We ran r²SCAN with HSE06 band edges on an interstitial Pd atom (Pd<sub>i</sub>) in lead zirconate titanate 50/50 (Pb<sub>2</sub>ZrTiO<sub>6</sub>) (space group R3m) (remark: a further charge may be stable; a lower state may be missing) and found that its highest stable defect charge state is 4 e and its lower limit of the stable charge states is 0.00 e.

When a substitutional Ba impurity at the La site (Ba<sub>La</sub>) in hexagonal lanthanum sesquioxide (space group P-3m1) is calculated with r²SCAN with HSE06 band edges (remark: a further charge may be stable; this method missed its lab check), the highest stable defect charge state is 1 e and the lower limit of the stable charge states is -1 e.

We ran DD-RSH-CAM on a substitutional Pb impurity at the Cd site (Pb<sub>Cd</sub>) in Cd1 Mg3 Te4 (space group P-43m) (an ordered alloy) and found that its highest stable defect charge state is 2 e and its lower limit of the stable charge states is 0.00 e.

When a substitutional Ag impurity at the Ta site (Ag<sub>Ta</sub>) in LiNbO3-type lithium metatantalate is calculated with HSE (remark: a further charge may be stable; the carriers may be the host's own; a charge may not be stable), the highest stable defect charge state is 4 e.

We ran HSE on a substitutional K impurity at the Mo site (K<sub>Mo</sub>) in rhombohedral moly disulfide (remark: a further charge may be stable) and found that its highest stable defect charge state is 0.00 e.

When a substitutional In impurity at the Ge site (In<sub>Ge</sub>) in Ge4 S1 Se3 (space group P-1) (an ordered alloy, on the 2i site with 1 S + 2 Se neighbours at a mean 2.53 Å) is calculated with r²SCAN+rVV10 with HSE06 band edges (remark: a further charge may be stable; this method missed its lab check), the highest stable defect charge state is 0.00 e and the lower limit of the stable charge states is -1 e.

We ran HSE on La on Ge's site in Ge4SeS3 (space group P-1) (an ordered alloy, on the 2i site with 3 S neighbours at a mean 2.44 Å) (remark: a further charge may be stable; this method missed its lab check) and found that its highest stable defect charge state is 1 e and its lower limit of the stable charge states is 0.00 e.

We ran HSE on a substitutional Co impurity at the In site (Co<sub>In</sub>) in Al3 As4 In1 (space group P-43m) (an ordered alloy) (remark: this method missed its lab check) and found that its highest stable defect charge state is 0.00 e and its lower limit of the stable charge states is -1 e.

When a substitutional Mn impurity at the Mg site (Mn<sub>Mg</sub>) in Mg1 Se2 Zn1 (space group P-4m2) (an ordered alloy) is calculated with r²SCAN+rVV10 with HSE06 band edges (remark: this method missed its lab check), the highest stable defect charge state is 1 e and the lower limit of the stable charge states is 0.00 e.

When a substitutional K impurity at the Al site (K<sub>Al</sub>) in Al3 Ga1 P4 (space group P-43m) (an ordered alloy) is calculated with HSE (remark: a charge may not be stable), the highest stable defect charge state is 3 e.

When an interstitial Mn atom (Mn<sub>i</sub>) in Al7 B1 N8 (space group Cm) (an ordered alloy) is calculated with r²SCAN with HSE06 band edges (remark: a lower state may be missing; a further charge may be stable), the highest stable defect charge state is 4 e and the lower limit of the stable charge states is -1 e.

We ran DD-RSH-CAM on an interstitial Au atom (Au<sub>i</sub>) in 2H-molybdenum(IV) selenide (remark: a lower state may be missing; this method missed its lab check) and found that its highest stable defect charge state is 1 e and its lower limit of the stable charge states is -1 e.

When substitutional F at the S site in a freestanding 2H-WS<sub>2</sub> monolayer under a tensile biaxial strain of 2% is calculated with dielectric-dependent range-separated hybrid r²SCAN (remark: a charge is only barely stable), the most positive thermodynamically stable charge is 1 e and the lower limit of the stable charge-state range is -1 e.

When an interstitial Ag atom (Ag<sub>i</sub>) in hafnium zirconate (HfZrO<sub>4</sub>) (space group P2<sub>1</sub>) (an ordered alloy) is calculated with r²SCAN with HSE06 band edges (remark: a further charge may be stable; a lower state may be missing; the carriers may be the host's own), the highest stable defect charge state is 3 e.

We ran DD-RSH-CAM on an interstitial Cr atom (Cr<sub>i</sub>) in silicon carbodiimide nitride (Si<sub>2</sub>CN<sub>4</sub>) (space group Aea2) (remark: a lower state may be missing; a charge may not be stable; a further charge may be stable; the carriers may be the host's own; this method missed its lab check) and found that its highest stable defect charge state is 3 e.

When a substitutional Ta impurity at the Al site (Ta<sub>Al</sub>) in Al4 As1 Sb3 (space group P-43m) (an ordered alloy) is calculated with DD-RSH-CAM, the highest stable defect charge state is 1 e and the lower limit of the stable charge states is 0.00 e.

We ran r²SCAN with HSE06 band edges on a substitutional Bi impurity at the Sc site (Bi<sub>Sc</sub>) in Al7 N8 Sc1 (space group Cm) (an ordered alloy) and found that its highest stable defect charge state is 2 e.

When an interstitial Ag atom (Ag<sub>i</sub>) in zinc telluride (ZnTe) is calculated with DD-RSH-CAM (remark: a lower state may be missing; this method missed its lab check), the highest stable defect charge state is 1 e.

We ran r²SCAN+rVV10 with HSE06 band edges on a substitutional Sn impurity at the S site (Sn<sub>S</sub>) in orthorhombic diantimony trisulfide (on the 4c site with 3 Sb neighbours at a mean 2.75 Å) (remark: a charge may not be stable; a further charge may be stable) and found that its highest stable defect charge state is 6 e.

We ran r²SCAN with HSE06 band edges on a substitutional Bi impurity at the Zn site (Bi<sub>Zn</sub>) in zinc-blende ZnS (remark: a further charge may be stable) and found that its highest stable defect charge state is 1 e and its lower limit of the stable charge states is -1 e.

When a substitutional Nb impurity at the Al site (Nb<sub>Al</sub>) in yttrium aluminum garnet (Y<sub>3</sub>Al<sub>5</sub>O<sub>12</sub>) (on the 16a site with 6 O neighbours at a mean 1.92 Å) is calculated with DD-RSH-CAM, the highest stable defect charge state is 2 e.

We ran HSE on a substitutional Au impurity at the Ge site (Au<sub>Ge</sub>) in alpha-germanium(II) selenide (space group Pnma) (remark: a further charge may be stable) and found that its highest stable defect charge state is 0.00 e.

We ran r²SCAN with HSE06 band edges on an interstitial Mn atom (Mn<sub>i</sub>) in indium mononitride (InN) (remark: a lower state may be missing; a charge may not be stable; a further charge may be stable; this method missed its lab check) and found that its highest stable defect charge state is 3 e.

When Pt on Dy's site in Dy2O3 (space group Ia-3) (on the 24d site with 6 O neighbours at a mean 2.28 Å) is calculated with DD-RSH-CAM (remark: the carriers may be the host's own; a charge may not be stable; a further charge may be stable), the highest stable defect charge state is 3 e.